[PBE] ordered Sn0.5Si0.5O2 in #65, (010) in-plane biaxial strain of +1%: me* = 0.24 mₑ
[r2SCAN] TaMnB2 in #38, (010) in-plane biaxial strain of +1.5%: net spin moment = 0.57 μB per atom
[rSCAN] WMoCSi in P3m1: average DOS within approximately ±0.2 eV of the Fermi level = 0.315 states/eV per atom, mean carrier speed at the Fermi energy = 4.624 10⁵ m/s
[PBEsol] PdS in #194: enthalpy of formation = -0.26 eV atom⁻¹ [expt.: PdS (P42/m): formation enthalpy -75 kJ/mol]